Calculated properties

Formula & Symmetry & System & Theory & Remark & Critical defect concentration for a 10% drop in κ_L at 300 K [per cm³] & Critical defect concentration for a 50% drop in κ_L at 300 K [per cm³] \\
\hline
3C-SiC & F-43m & Li on C's site, charge +3, Li relaxed off the site, like an interstitial beside a vacancy, no free-carrier scattering & HSE06 (partly with r²SCAN force constants) + T-matrix and Boltzmann transport & the same calculation in r2SCAN missed its lab check on dopants that give free carriers; the defect's scattering is probably a little low; may not be converged in the phonon mesh; from a small supercell, whose images affect the defect strongly & 2.4e+18 & 5e+19 \\